First-principles data

When the Ni-Ir compound NiIr [Fd-3m, cubic] is calculated with GGA-PBE, the magnetization M is 0.47 μB/atom. We ran DFT-LDA on K3NaCuCl6 [R-3m] and found that its magnetization M is 0.07 μB/atom.